| formula | symmetry | system | method | result |
|---|---|---|---|---|
| chalcopyrite CdGeAs$_{2}$ | - | Mg at the Ge position, x_Mg = 10% | r²SCAN | a 5.971 Å; lattice parameter c 11.42 Å; average distance from the dopant site to its 4 nearest neighbors 2.572 Å; volume change per atom 0.774 % |
| bcc Ta | - | Ni substitutional, 1 in every 32 substituted | r²SCAN | a 3.291 Å; average distance from the dopant site to its 8 nearest neighbors 2.804 Å; volume change per atom -1.232 % |
| Mo4Se5Te3 | Pm | - | r2SCAN+rVV10 | a 5.857 Å; cell length b 3.391 Å; lattice parameter c 13.65 Å |
| wurtz-stannite MnCu$_{2}$SiS$_{4}$ | - | Te at the S position (site 2 of 3), 1 in every 16 substituted | r²SCAN | a 7.558 Å; cell length b 6.407 Å; lattice parameter c 6.227 Å; average distance from the dopant site to its 4 nearest neighbors 2.551 Å; volume change per atom 2.437 % |
| HfScN$_{2}$ | P4/mmm | Bi at the Hf position, 1 in every 8 substituted | r²SCAN | a 3.220 Å; lattice parameter c 4.537 Å; average distance from the dopant site to its 6 nearest neighbors 2.388 Å; volume change per atom 2.990 % |
| alpha-SnO | - | Mo at the Sn position, 1 in every 16 substituted | r2SCAN+rVV10 | a 3.799 Å; lattice parameter c 4.667 Å; average distance from the dopant site to its 4 nearest neighbors 2.086 Å; volume change per atom -1.622 % |
| Cu$_{2}$ScMg | Fm-3m | Sn at the Mg position, 1 in every 8 substituted | r²SCAN | a 6.349 Å; average distance from the dopant site to its 8 nearest neighbors 2.784 Å; volume change per atom 0.042 % |
| Au$_{2}$Nb | P6/mmm | Zn at the Nb position, 1 in every 9 substituted | r²SCAN | a 4.664 Å; lattice parameter c 2.748 Å; average distance from the dopant site to its 14 nearest neighbors 2.999 Å; volume change per atom 0.242 % |